Calculated properties

According to DFT-r2SCAN, Ti2Ta2AlC3 in P6_3mc has a shear modulus G of 151 GPa and a Young's modulus of 367 GPa.
According to r²SCAN+rVV10, CsAlO2 in Fd-3m has a shear modulus G of 53 GPa and a Young's modulus of 137 GPa.
At the DFT-r2SCAN level, WMn4Ge4 in I4/m shows a shear modulus G of 24 GPa and a Young's modulus of 61 GPa.
At the r²SCAN+rVV10 level, ZnIn2SiP4 in I-42m shows a shear modulus G of 43 GPa and a Young's modulus of 109 GPa.
According to r²SCAN+U, RaCu2O4 in P4/mnc has a shear modulus G of 24 GPa and a Young's modulus of 62 GPa.
According to DFT-r2SCAN, HfZr2N in Cmc21 has a shear modulus G of 78 GPa and a Young's modulus of 198 GPa.
According to r²SCAN+rVV10, MgZn2O3 in Cmc21 has a shear modulus G of 43 GPa and a Young's modulus of 118 GPa.
According to DFT-r2SCAN, TaV13S26 in P-3 has a shear modulus G of 32 GPa and a Young's modulus of 79 GPa.
According to DFT-r2SCAN, GdVO4 in Ia-3d has a shear modulus G of 45 GPa and a Young's modulus of 116 GPa.
According to DFT-r2SCAN, RuIr8 in I4/mmm has a shear modulus G of 244 GPa and a Young's modulus of 603 GPa.
At the DFT-r2SCAN level, Ca2Rh2Al in Immm shows a shear modulus G of 34 GPa and a Young's modulus of 89 GPa.
At the DFT-r2SCAN level, Tl12Ru12O41 in I-4m2 shows a shear modulus G of 80 GPa and a Young's modulus of 206 GPa.
According to DFT-r2SCAN, MgTa2C3 in C2/m has a shear modulus G of 183 GPa and a Young's modulus of 440 GPa.
According to DFT-r2SCAN, Re5B6 in Cmmm has a shear modulus G of 112 GPa and a Young's modulus of 305 GPa.
According to DFT-r2SCAN, CsLa5Ge2Te4 in P-3m1 has a shear modulus G of 22 GPa and a Young's modulus of 56 GPa.
At the r²SCAN+rVV10 level, Ca2ZnN2 in I4/mmm shows a shear modulus G of 50 GPa and a Young's modulus of 126 GPa.